Calculated properties

[HISS+SOC] ZrHfS₂Te₂ (P2/m, no. 10), sheet, 3 layers: computed band-gap energy = 0.00 eV
[PET-MAD-S 1.6 (machine-learned potential)] AlIn₄N₅ (Cm, no. 8): ΘD (elastic) = 439.6 K
[MACE-MPA-0 (machine-learned potential)] SnGeSi₄N₈ (Pm, no. 6): polycrystalline longitudinal sound velocity = 8.078 km/s, transverse sound velocity vt of the polycrystalline aggregate = 4.370 km/s, ΘD (elastic) = 637.2 K
[DFT (r2SCAN)] Hf4BiAsP2 (P-6m2), (11-20) surface, 3.7 Å film: surface energy σ = 1.13 J m-2
[DFT (r2SCAN)] zinc blende CdS, Sc_Cd center, 1 in 16: unit-cell parameter a = 5.897 Å, mean distance between the dopant and its 4 nearest neighbours = 2.467 Å, relative change in volume per atom = 0.984 %
[DFT (PBEsol)] GaZn₄Zr₅ (P4/mmm, no. 123): enthalpy of formation = -0.34 eV atom⁻¹
[SevenNet-0 (machine-learned potential)] Ga₄In₂P₅As (P3m1, no. 156): elastic stiffness constant C44 = 24.63 GPa, Poisson's ratio from the Hill-averaged bulk and shear moduli = 0.317, empirically estimated Vickers hardness = 4.090 GPa
[hybrid DFT (HSE06)] Cd6ZnS4Se3 (R3m), P substituting for S (site 3 of 4), 1 in 12 (remark: doubtful: a missing or small moment may come from starting with too little spin, or none): substitution energy = 2.84 eV
[DFT (r2SCAN)] Zn₃CuSr(100) surface (Cmcm, no. 63), 6.0 Å film: work function Φ = 3.44 eV
[DFT (PBEsol)] Mo₄W₃Nb₂(112̄0) surface (P3̄m1, no. 164), 6.7 Å film: density of states within about 0.2 eV of the Fermi energy = 0.964 states/eV per atom
[DFT (PBEsol)] Bi₂La₃S(112̄0) surface (P3̄m1, no. 164), 8.9 Å film: work function Φ = 3.38 eV
[DFT (r2SCAN)] NaAgF2 (R-3m), (100) surface, 13.6 Å film: electron affinity χ = 3.69 eV
[hybrid DFT (HSE06)] stannite SnZnAg₂S₄, Cd_Ag center, 1 in 8: computed widest gap in the density of states around EF = 1.047 eV, computed E_LUMO − E_HOMO = 0.000 eV
[r2SCAN+rVV10] Cd₂PbSnBr₄I₄ (P1̄, no. 2): average distance d_avg from Sn to the 6 nearest atoms = 3.058 Å
[DFT (r2SCAN)] NbW3Mo8 (Cmmm), (010) surface, 14.1 Å film: work function Φ = 4.06 eV
[DFT (r2SCAN)] Ag₃W₅ (Immm, no. 71): density of states within about 0.2 eV of the Fermi energy = 0.637 states/eV per atom
[hybrid DFT (HSE06)] Co₄MoNb (P3̄m1, no. 164) (remark: doubtful): total magnetic moment per atom = 1.45 μ_B/atom
[DFT-LDA] HfSb (P213): average volume per atom = 21.1 A^3/atom
[PET-OMat-S (machine-learned potential)] Ga4NPAs2 (I-42m), (100) surface, 10.6 Å film: surface energy σ = 0.99 J m-2
[vdW-DF-C09] Au₃BaSi (I4mm, no. 107): density of states within about 0.4 eV of the Fermi energy = 0.411 states/eV per atom
[hybrid DFT (HSE06)] Ca₄PoTe₃ (Pm3̄m, no. 221): Hill shear modulus = 24.63 GPa, Hill-averaged Young's modulus = 61.15 GPa, ΔE_mix vs. Fm3̄m CaPo and Fm3̄m CaTe = 4.093 meV per atom, Poisson's ratio from the Hill-averaged bulk and shear moduli = 0.241, polycrystalline longitudinal sound velocity = 3.914 km/s, transverse sound velocity vt of the polycrystalline aggregate = 2.285 km/s
[r2SCAN+rVV10] TiCo4Pt (F-43m) (remark: doubtful): density of states within about 0.4 eV of the Fermi energy = 1.046 states/eV per atom, spin polarization near the Fermi level = -56.79 %, largest on-site spin moment = 1.872 μ_B
[optB86b-vdW] Sn₃Ge₂S₂Se₈ (P3̄m1, no. 164), P_S center, 1 in 6: density of states within about 0.4 eV of the Fermi energy = 0.387 states/eV per atom
[DFT (r2SCAN)] Tl₂AgNaF₆ (R3, no. 146), Cl_F center (2-fold site), 1 in 18: substitution energy = 1.43 eV
[DFT (PBEsol)] GaTa₆Sb (Pm3̄, no. 200), neutral V_Ga center, 32-atom cell, from the pure elements: defect formation enthalpy ΔHf = 4.62 eV
[r2SCAN+D3(BJ)] Ga₆ZnCa₂ (C2/m, no. 12): computed band-gap energy = 0.00 eV
[r2SCAN+SOC] ReWS₃Se, sheet (remark: doubtful): work function Φ = 4.64 eV
[HISS] AlZnAg₂Y₄(101̄0) surface (R3̄m, no. 166), 4.4 Å film: computed band-gap energy = 0.00 eV
[AM05] Mo₄Ti₃HfC₈ (P2/m, no. 10), neutral Hf_Ti center (site 2 of 2), 32-atom cell: density of states within about 0.4 eV of the Fermi energy = 0.337 states/eV per atom
[DFT (r2SCAN)] PdCeP (P6₃/mmc, no. 194), B_P center, 1 in 8: density of states within about 0.4 eV of the Fermi energy = 0.769 states/eV per atom, spin polarization near the Fermi level = 60.75 %, total spin moment ms of the cell = 6.591 μ_B, largest on-site spin moment = 0.878 μ_B
[DFT (r2SCAN)] Mg2BeHg9S6Te6 (Cm): ΔE_mix vs. R3m BeHg₃S₂Te₂ and R3m MgHg₃S₂Te₂ = -4.687 meV per atom
[hybrid DFT (HSE06)] In₂S₃ (Fddd, no. 70), neutral V_In center (site 1 of 2), 40-atom cell, S-rich (remark: doubtful: it includes the strain energy of another functional's geometry): defect formation enthalpy ΔHf = 3.98 eV